Calculated properties

Q: What does PET-MAD-S 1.6 (machine-learned potential) give for Ag2ClBr (space group Imma)?
A: The total-energy difference E − E(ordered R-3m) is 2.014 meV atom⁻¹.

Task: estimate the MACE-MPA-0 (machine-learned potential) result for RhCo (space group P4/mmm).
Answer: total-energy difference E − E(ordered R-3m) -13.73 meV atom⁻¹

Q: What does MACE-MPA-0 (machine-learned potential) give for PbSnS2 (space group Imma)?
A: The total-energy difference E − E(ordered R-3m) is 0.577 meV atom⁻¹.

Task: estimate the PBE result for L10 PdNi (remark: doubtful: it includes the strain energy of another functional's geometry).
Answer: total-energy difference E − E(ordered R-3m) -30.76 meV atom⁻¹

Task: estimate the PBE result for the Al-Cu compound AlCu (space group Fd-3m, cubic).
Answer: total-energy difference E − E(ordered R-3m) 45.38 meV atom⁻¹

Task: estimate the vdW-DF-cx result for Nb2CN (space group P4/mmm, tetragonal) (remark: doubtful: it includes the strain energy of another functional's geometry).
Answer: total-energy difference E − E(ordered R-3m) 30.93 meV atom⁻¹

Q: What does PBE give for ordered TlCl0.5Br0.5 (space group Fd-3m, cubic) (remark: doubtful: it includes the strain energy of another functional's geometry)?
A: The total-energy difference E − E(ordered R-3m) is 0.204 meV atom⁻¹.

Q: What does PET-OMat-S (machine-learned potential) give for TiTaC2 (space group Fd-3m)?
A: The total-energy difference E − E(ordered R-3m) is 0.196 meV atom⁻¹.

Q: What does LDA give for the Co-Cu compound CoCu (space group Fd-3m, cubic) (remark: doubtful: it includes the strain energy of another functional's geometry)?
A: The total-energy difference E − E(ordered R-3m) is -4.003 meV atom⁻¹.

Task: estimate the RPBE result for the Pt-Au compound PtAu (space group Fd-3m, cubic) (remark: doubtful).
Answer: total-energy difference E − E(ordered R-3m) 2.452 meV atom⁻¹

Q: What does PBE give for the scandium tantalum carbide ScTaC2 (space group Fd-3m, cubic) (remark: doubtful: it includes the strain energy of another functional's geometry)?
A: The total-energy difference E − E(ordered R-3m) is 0.125 meV atom⁻¹.

Task: estimate the PBEsol result for the Mg-Al compound MgAl (space group Imma, orthorhombic) (remark: doubtful).
Answer: total-energy difference E − E(ordered R-3m) -13.65 meV atom⁻¹